Simulation summary

With PET-OMat-S (machine-learned potential), we obtain for neutral arsenic on the gallium site (As_Ga) in GaAl3N2As2 [P3m1] (32 atoms per supercell, pure elements as reference) an E_f of 2.1 eV.
Calculations on neutral germanium on the arsenic site (Ge_As) (5-fold site) in La2Ir4GeAs3 [P-4m2] (30 atoms per supercell, pure elements as reference) with r²SCAN yield an E_f of -0.1 eV.
With mBEEF, we obtain for a neutral Li interstitial in Sn4GeTe5 [C2/m] (30-atom cell, from the pure elements) (remark: doubtful: it includes the strain energy of another functional's geometry) an E_f of -0.5 eV.
With r²SCAN-L, we obtain for a neutral Br vacancy (next to 8 Br, 2 La, 1 Na and 1 Sr) in NaSrLaBr6 [P3] (27-atom cell, from the pure elements) (remark: doubtful: it includes the strain energy of another functional's geometry) an E_f of 3.5 eV.
With mBEEF, we obtain for neutral yttrium on the tantalum site (Y_Ta) in yttrium tantalate (YTaO4) [Pmn2_1] (24 atoms per supercell, pure elements as reference) (remark: doubtful: it includes the strain energy of another functional's geometry) an E_f of 1.6 eV.
With HSE, we obtain for a neutral missing aluminum atom (v_Al) (site 1 of 5) in Al5NAs4 [Cm] (30 atoms per supercell, pure elements as reference) (remark: doubtful: it includes the strain energy of another functional's geometry) an E_f of 4.4 eV.
Calculations on a neutral missing gold atom (v_Au) in a sheet of AuInTe2 (32 atoms per supercell, pure elements as reference) with GGA-PBEsol yield an E_f of 0.5 eV.
Calculations on a neutral missing antimony atom (v_Sb) in Ag3SbSe3 [R-3] (28 atoms per supercell, pure elements as reference) with HSE (remark: doubtful: it includes the strain energy of another functional's geometry) yield an E_f of 1.9 eV.
With PET-MAD-S 1.6 (machine-learned potential), we obtain for a neutral Se vacancy (next to 4 Cd) in Cd7ZnS6Se2 [P3m1] (48-atom cell, from the pure elements) an E_f of 2.7 eV.
With LDA, we obtain for a neutral Cl interstitial in Rb2NaIrCl6 [I4/m] (30-atom cell, from the pure elements) an E_f of 0.5 eV.
With GGA-PBEsol, we obtain for a neutral missing aluminum atom (v_Al) (site 3 of 5) in Ga3Al5PAs7 [Pm] (32 atoms per supercell, pure elements as reference) an E_f of 4.0 eV.
Calculations on a neutral missing zirconium atom (v_Zr) in ScZrSi [P-62m] (27 atoms per supercell, pure elements as reference) with OFR2 (remark: doubtful: it includes the strain energy of another functional's geometry) yield an E_f of 2.7 eV.
Calculations on a neutral missing sulfur atom (v_S) (site 2 of 3) in TiMn2S6 [P-3m1] (36 atoms per supercell, pure elements as reference) with LDA (remark: doubtful: it includes the strain energy of another functional's geometry) yield an E_f of 2.1 eV.
With OFR2, we obtain for a neutral Zr-on-Al antisite in ScZrTiAl [P4/nmm] (32-atom cell, from the pure elements) (remark: doubtful: it includes the strain energy of another functional's geometry) an E_f of 1.6 eV.
Calculations on a neutral missing copper atom (v_Cu) (4-fold site) in CaCuO2 [Cmmm] (32 atoms per supercell, pure elements as reference) with r²SCAN+D4 yield an E_f of 0.0 eV.
Calculations on a neutral Ag vacancy in CaAg2Ge2 [I4/mmm] (25-atom cell, from the pure elements) with SevenNet-l3i5 (machine-learned potential) yield an E_f of 0.6 eV.
Calculations on a neutral missing gold atom (v_Au) in LaHfAu2Ga2 [Amm2] (24 atoms per supercell, pure elements as reference) with r²SCAN+SOC yield an E_f of 2.3 eV.
With MS0, we obtain for a neutral missing titanium atom (v_Ti) (14-fold site) in Ti7Al6 [R-3m] (Ti-rich limit, 52-atom supercell) (remark: doubtful: it includes the strain energy of another functional's geometry) an E_f of 2.0 eV.
Calculations on a neutral missing yttrium atom (v_Y) (site 2 of 3) in Y5RhAu4 [P4/mmm] (40 atoms per supercell, pure elements as reference) with BLYP (remark: doubtful: it includes the strain energy of another functional's geometry) yield an E_f of 1.8 eV.
With r²SCAN, we obtain for a neutral Y vacancy in YPd5Ga [P4/mmm] (28-atom cell, from the pure elements) an E_f of 5.5 eV.
Calculations on a neutral Si vacancy (site 1 of 2) in ScSi2TaO8 [I-4] (48-atom cell, from the pure elements) with MACE-MPA-0 (machine-learned potential) yield an E_f of 13.1 eV.
Calculations on neutral sulfur on the tellurium site (S_Te) in Zn3S2Te [Imm2] (30 atoms per supercell, pure elements as reference) with GGA-PBEsol yield an E_f of -0.9 eV.
With HSE, we obtain for a neutral Li vacancy (12-fold site) in Li7AuN2 [Cmmm] (40-atom cell, from the pure elements) (remark: doubtful: it includes the strain energy of another functional's geometry) an E_f of 2.9 eV.
With r²SCAN, we obtain for a neutral carbon interstitial defect (C_i) in CaLa4Te5 [I4/m] (30 atoms per supercell, pure elements as reference) an E_f of 1.0 eV.